Calculated properties

According to DFT (r2SCAN), Si self-diffusion along the Σ19 (331)[1-10] symmetric tilt grain boundary in diamond-cubic Si (charge 0) (remark: not checked against measurements; not relaxed in its magnetic state) has an Evf of Si of 2.91 eV.